- O-site F in amorphous In-Zn mixed oxide ([In]:[Zn] = 1:5): HSE06 (remark: a learned potential made the glass; not checked against measurements; the sites that gave a value needn't be typical; some of the neutral vacancies are shallow in r2SCAN, and may ionise in a larger cell) standard deviation over sites of the Fermi level, counted upwards from the conduction band minimum, at which the ion takes two electrons and parts into a neutral O vacancy and a distant ion (charge +1) 0.28 eV